When orthorhombic MoAsO₄ in No. 33 (gap: HSE06, wavelength: 589, thickness: 500) is calculated with an independent-particle absorption spectrum (r2SCAN+U, shifted to HSE06's gap), the calculated height of the onset of absorption above the band gap is 0.21 eV, the refractive index at 589 nm is 2.97 and the birefringence at 589 nm is 0.965.
When HfO2 (phase not stated) is measured, the refractive index is 1.95 (infrared). We ran an independent-particle absorption spectrum (r2SCAN, shifted to HSE06's gap) on tetragonal HfO₂ (gap: HSE06, wavelength: 589, thickness: 500) and found that its calculated height of the onset of absorption above the band gap is 0.09 eV, its refractive index at 589 nm is 2.14 and its birefringence at 589 nm is 0.094.
We ran an independent-particle absorption spectrum (r2SCAN, shifted to G0W0's gap) on MgBO2F in Pbca (gap: G0W0, wavelength: 150, thickness: 500) and found that its calculated height of the onset of absorption above the band gap is 0.37 eV, its refractive index at 150 nm is 1.62 and its birefringence at 150 nm is 0.020.
When monoclinic In₂Te₃ in No. 9 (gap: G0W0, wavelength: 589, thickness: 500) is calculated with an independent-particle absorption spectrum (r2SCAN+rVV10, shifted to G0W0's gap), the calculated height of the onset of absorption above the band gap is 0.16 eV, the refractive index at 589 nm is 3.64 and the birefringence at 589 nm is 0.162.
We ran r2SCAN+U on monoclinic Sr₂BiFeO₆ in No. 14 (gap: own, wavelength: 589, thickness: 500) and found that its calculated height of the onset of absorption above the band gap is 0.62 eV, its calculated Kane energy of the transition across the least direct gap is 0.00 eV, its refractive index at 589 nm is 2.88 and its birefringence at 589 nm is 0.041.